Calculated properties

r²SCAN+rVV10 predicts that hexagonal Cd(10-10) on top of orthorhombic SrHfO3(010) has a d_min (film–substrate) of 2.35 Å and a potential step due to the interface dipole of 1.18 eV.